DFT results

* VB2F8 in C2/m: rVV10 maximum spin magnetic moment on a single atom 2.416 Bohr magnetons